Calculated properties

Cd2OS in Pnma, Zn substituting for Cd (4-fold site), 1 in 16; r2SCAN+D4; substitution energy: -0.7 eV
V3Ag2SbS6 in #189, point defect Sb_{Ag}^{×}, 36-atom host supercell, chemical potentials taken from the elemental phases; MS0 (remark: doubtful: it includes the strain energy of another functional's geometry); formation energy: -0.5 eV
SbSe in Cm; HSE06+D3(BJ); calculated band gap: 0.0 eV
Ti2V2C3N in #166; SevenNet-l3i5 (machine-learned potential); lowest optical phonon at the zone centre (negative if imaginary): 122.2 cm⁻¹
ZrTiN in #59, point defect Hf_{Zr}, with 12.5% hafnium; PBEsol; density of states within about 0.4 eV of the Fermi level: 0.688 states/eV per atom
Ta3Mo3CN5 in #3; PET-OMAD-S (machine-learned potential); shear modulus (Hill average): 187.0 GPa; Young's modulus (Hill average): 472.2 GPa; highest zone-centre vibration of the computed cell: 663.9 cm⁻¹; energy of mixing from TaMoN2 and TaMoC2 in the Pmm2 structure: -34.27 meV/atom; Poisson's ratio (Hill average): 0.262; longitudinal speed of sound in a polycrystal: 6.887 km/s
zirconium tungstate in #164, two-dimensional crystal, 1 monolayer; mBEEF (remark: doubtful: it includes the strain energy of another functional's geometry); formation energy: -2.7 eV per atom
Ca4Cu3AgCo2O4S4 in C222; MACE-MPA-0 (machine-learned potential) (remark: doubtful: it relaxed to a cell whose proportions differ from the given one's by over 8%); volume: 15 Å³ per atom
CaMgLa4Se3S3 in P2/m; PBEsol; formation energy: -1.9 eV per atom
(100) ScHfTi2Sb2 surface in #107, 9.9 Å thin film; r2SCAN; mean distance to the nearest neighbour: 2.828 Å; distance between the film's outermost nuclei: 8.264 Å; shortest distance between two atoms: 2.737 Å
MgZnC2N4 in #10; PBEsol; mean electron effective mass: 0.60 electron masses
NaAgV2O4F4 in #13, point defect Va_{Ag}^{×}, 48-atom host supercell; r2SCAN; mean outward shift of the defect site's first shell of neighbours: -0.007 Å; largest shift of a host atom: 0.165 Å
BaMgZn2 in #166, point defect Ag_{Mg}, with 12.5% silver; r2SCAN; lattice constant a: 4.626 Å; lattice constant c: 17.79 Å; mean distance from the doped site to its 6 nearest neighbours: 2.651 Å; change in volume per atom: -0.927 %
NbRuC in #129; r2SCAN; density of states within about 0.4 eV of the Fermi level: 0.594 states/eV per atom; shear modulus (Hill average): 171.1 GPa; Young's modulus (Hill average): 428.4 GPa; elastic constant C11: 482.1 GPa; elastic constant C12: 211.7 GPa; elastic constant C13: 172.4 GPa
SrZnO2 in P3121, (10-10) surface, 6.5 Å film; HISS; ionization potential: 5.7 eV
β-tungsten diphosphide, point defect Zr_{W}, substituted fraction x = 1/12; HSEsol; density of states within about 0.4 eV of the Fermi level: 0.128 states/eV per atom